pristine monoclinic HfO2(001), F atom (bonded to Xe, and to Hf of the surface) of intact adsorbed XeF2, surface coverage 0.95 nm⁻²
functional: HSE06 ΔSCF on r²SCAN+rVV10 geometries
remark: its lab check passed, but had no case like this; the surface is metastable, as it has a lower form; at best metastable, as a reacted form is lower; less sure, as electrons probably drifted into a level that the hole pulls down
core-level F 1s binding energy (from the vacuum level of the adsorbate-free surface, calibrated to one measured line): 691.11 eV